{"formula": "rhombohedral BaTiO3(11-20)/cubic Ge(110) stack", "xc": "r2SCAN+rVV10", "work of separation (WoS) [J m-2]": 1.17, "closest atomic contact across the interface [Å]": 1.90, "interfacial dipole energy [eV]": -1.41}
{"formula": "crystalline HfTi on amorphous Al2O3", "xc": "r2SCAN", "remark": "a learned potential made the glass; this method failed its lab check", "metal gate effective work function [eV]": 3.396}